{"formula": "BaHgCr2O8", "sg": "R-3", "xc": "r2SCAN shifted to the HSE06 gap", "absorption threshold for vertical transitions at α = 1 μm⁻¹ [eV]": 3.58, "theoretical absorption threshold measured from the band-gap energy [eV]": 0.07, "absorption threshold for vertical transitions at α = 10 μm⁻¹ [eV]": 3.96, "coefficient of direct absorption for 589 nm light [per μm]": 0.00, "theoretical maximum power conversion efficiency of a 0.5 μm thick solar cell from direct absorption [%]": 0.9}